Computed values

oxygen vacancy near the a-SiO2/β-Ga2O3(-201) interface, 1.7 Å into the β-Ga2O3 from interface 1, total charge 0, reaction: the O vacancy + H2 → 2 H on its cations / r2SCAN+rVV10 + transition-state theory with a kT/h prefactor (remark: one path at one site in one model; not checked against measurements) / log10 of the ZPE-corrected reverse rate constant in s⁻¹ at 125 °C -11.4 / log10 of the ZPE-corrected reverse rate constant in s⁻¹ at 400 °C -1.2